Simulation summary

| Crystal | Symmetry | Method | net magnetic moment μ [μB per atom] |
|---|---|---|---|
| orthorhombic CaZnO2 | Pnma | r2SCAN+rVV10 | 0.00 |
| hexagonal Sc2AsS | P63/mmc | r2SCAN | 0.00 |
| Be16Ge15SbAs32 | P-4 | r2SCANh | 0.00 |
| cubic BaTa2O6 | Fm-3m | HSE06 | 0.00 |